Computed values

Task: estimate the DFT (LDA) result for a P-for-S substitution (P_S) (site 1 of 2) in rhombohedral WS2 (sublattice concentration 1/24) (remark: doubtful: it includes the strain energy of another functional's geometry).
Answer: substitutional energy 2.01 eV

Q: What does DFT-r2SCAN give for a neutral Zr vacancy in ZrTiSi4 [Amm2] (30-atom cell)?
A: The density of states within about 0.4 eV of the Fermi energy is 0.256 states/eV per atom.

Task: estimate the DFT-PBEsol result for an ultrathin sheet of ordered MoSe0.5Te1.5 (remark: doubtful).
Answer: workfunction 4.52 eV

Task: estimate the vdW-DF result for a Zn-for-Hg substitution (Zn_Hg) in CaHgBi [No. 216] (sublattice concentration 1/8).
Answer: density of states within about 0.4 eV of the Fermi energy 0.518 states/eV per atom

Q: What does DFT-PBE give for the LaNiZn(10-10) surface [No. 189] (film thickness 18.5 Å) (remark: doubtful: it includes the strain energy of another functional's geometry)?
A: The surface energy γ is 1.38 J/m².

Task: estimate the PET-MAD-S 1.6 (machine-learned potential) result for the Na2MgCl4(1 0 0) surface [No. 55] (film thickness 17.2 Å).
Answer: surface energy γ 0.39 J/m²

Q: What does HSEsol give for a neutral Te vacancy defect (Vac_Te) in WSTe [No. 187] (supercell of 24 atoms)?
A: The computed HOMO-LUMO gap is 0.092 eV.

Q: What does DFT-r2SCAN give for a neutral Ge-on-Si antisite (next to 4 Si) in GeSi3 [P-4m2] (32-atom cell, Ge-rich) (remark: doubtful: it includes the strain energy of another functional's geometry)?
A: The formation energy is 0.06 eV.

Task: estimate the DFT-PBEsol result for Hf2Ta3 [No. 12].
Answer: density of states within about 0.2 eV of the Fermi energy 1.304 states/eV per atom

Task: estimate the PET-OMAD-S+D3(BJ) (machine-learned potential) result for the hexagonal InN(11-20) surface (film thickness 5.4 Å).
Answer: surface energy γ 1.81 J/m²

Task: estimate the rVV10 result for the TaSiAs(1 0 0) surface [No. 129] (film thickness 7.0 Å).
Answer: workfunction 4.68 eV

Q: What does PET-MAD-S 1.6 (machine-learned potential) give for Hf3Zr3C5N [No. 157]?
A: The bulk modulus B is 210 GPa.

Task: estimate the DFT-PBE result for a Cl-for-S substitution (Cl_S) (site 1 of 3) in a sheet of NbMoS3Se (with 16.7% chlorine).
Answer: thickness d from the bottommost to the topmost atom 3.364 Å, average nearest-neighbor distance at the 3-coordinate dopant site 2.527 Å and ΔA_atom/A_atom -0.499 %

Task: estimate the DFT-PBEsol result for the Pt3S2Se4(0 1 0) surface [No. 12] (film thickness 5.6 Å).
Answer: workfunction 5.38 eV

Q: What does PET-OMAD-S (machine-learned potential) give for an Al-for-Si substitution (Al_Si) (next to 3 Ge, 5 Mo and 2 Si) in Mo3GeSi5 [No. 42] (sublattice concentration 1/15)?
A: The substitutional energy is 0.17 eV.

Q: What does DFT-PBE give for the (010) surface of MnFe2 [Cmmm] (4.0 Å film) (remark: doubtful)?
A: The mean nearest-neighbour (NN) spacing is 2.358 Å, the height difference between the highest and lowest nuclei in the film is 2.077 Å and the shortest interatomic distance d_min is 2.191 Å.

Task: estimate the DFT-PBEsol result for a neutral Mn vacancy defect (Vac_Mn) (12-fold site) in W3Mn3C [No. 227] (supercell of 28 atoms).
Answer: density of states within about 0.4 eV of the Fermi energy 0.961 states/eV per atom, total magnetization of the cell 0.002 μ_B and maximum spin magnetic moment on a single atom 0.002 μ_B

Task: estimate the DFT-PBE result for Cd2SeS [Pmn21].
Answer: heat of formation -0.62 eV per atom

Q: What does DFT-PBEsol give for the MnFe2Ni9(0001) surface [No. 164] (film thickness 6.1 Å)?
A: The workfunction is 5.17 eV.

Q: What does DFT-PBEsol give for IrPtGeSi [Pmc21]?
A: The heat of formation is -0.60 eV per atom.

Task: estimate the DFT (LDA) result for a neutral S antisite on the Se site (S_Se) in a sheet of ordered GaSe0.5S0.5 (supercell of 32 atoms).
Answer: ionization potential 6.20 eV

Q: What does DFT (LDA) give for a Ge-for-Bi substitution (Ge_Bi) (site 2 of 2) in Bi2FeAlO6 [No. 146] (sublattice concentration 1/8) (remark: not the ground state)?
A: The computed maximum bandgap in the neighbourhood of the Fermi energy is 0.573 eV and the computed HOMO-LUMO gap is 0.149 eV.

Q: What does DFT-PBE give for the Fe2Ni3(0 0 1) surface [No. 71] (film thickness 6.3 Å)?
A: The density of states within about 0.2 eV of the Fermi energy is 1.121 states/eV per atom, the spin polarization ratio near the Fermi energy is -73.35 % and the maximum spin magnetic moment on a single atom is 2.725 μ_B.

Task: estimate the DFT (LDA) result for the (100) surface of Cd2HgTe3 [I-4m2] (9.4 Å film).
Answer: CBM depth below vacuum 4.40 eV